Compound & Space group & Functional & Volume [Å³/atom] \\
\hline
GeNTe & Cm, monoclinic & r²SCAN+rVV10 & 29.6 \\
BaPt5Sn2 & Immm, orthorhombic & DFT (r2SCAN) & 20.5 \\
D022 TiAl3 & I4/mmm, tetragonal & DFT (r2SCAN) & 15.7 \\
Ba6RhAu2O & P21/c & DFT (r2SCAN) & 34.5 \\
CaSc2Ga6 & Immm, orthorhombic & DFT (r2SCAN) & 20.3 \\
ZrCoCu2 & I4/mmm, tetragonal & DFT (r2SCAN) & 13.4 \\
ZrTa2Ir2Ga2 & R-3m & DFT (r2SCAN) & 18.2 \\
NbNiRhPt & I-4m2 & DFT (r2SCAN) & 14.2 \\
BaNi2Cu & R-3m, rhombohedral & DFT (r2SCAN) & 19.8 \\
In8SnBi2 & Immm, orthorhombic & DFT (r2SCAN) & 28.7 \\
C15H16INO3 & P2_1, monoclinic & r²SCAN+rVV10 & 9.9 \\
ordered CrSI0.5Cl0.5 & Pmm2, orthorhombic & r²SCAN+rVV10 & 22.8 \\